2H-tungsten disulfide (#194), 2D sheet, 3 layers by rev-vdW-DF2 → cleavage energy 0.39 J/m2
cubic LiPtAl2 (#225), neutral Al vacancy, 32-atom cell by r2SCAN meta-GGA → density of states within about 0.4 eV of the Fermi level 0.269 states/eV per atom
monoclinic SiGe5N8 (#6), neutral Si-on-Ge antisite (site 2 of 5), 28-atom cell by SCAN → calculated widest gap near the Fermi level 3.057 eV, calculated gap between filled and empty levels 3.057 eV
magnesium telluride (MgTe), (11-20) surface slab, about 9 Å thick, with S for the outermost Te by LAK → electron affinity 2.85 eV
hexagonal WMoS2Se2 (#187), Nb-for-Mo substitution, 1 in 4 by PBE+D3(BJ) → substitution energy -0.81 eV
orthorhombic lanthanum orthoantimonate (LaSbO4) (#36) by DFT (PBE) (remark: doubtful) → hole mass (harmonic mean over directions) 1.997 m_e
monoclinic Y3ScGaInN6 (#8) by DFT (PBE) (remark: doubtful: the cell and its end members may not have kept one structure) → energy of mixing from Y3Sc2InN6 and Y3Ga2InN6 in the Cm structure 8.430 meV/atom
rhombohedral Li16Nb2N8O (#148), neutral N vacancy (site 1 of 2), 27-atom cell by DFT (PBE) → calculated widest gap near the Fermi level 1.385 eV, calculated gap between filled and empty levels 0.000 eV
InGa3Te2Se2 (P3m1), neutral Te vacancy (next to 3 Ga), 32-atom cell, from the pure elements by DFT-LDA (remark: doubtful: it includes the strain energy of another functional's geometry) → formation energy 2.68 eV
rhombohedral Cd3ZnTe3Se (#160) by Stillinger-Weber (force field) → volume 30.9 Å³/atom
Mg3WO6 (P21/c) by DFT (PBEsol) → formation energy -2.59 eV/atom
cubic gallium antimonide by DFT-LDA → volume 27.6 Å³/atom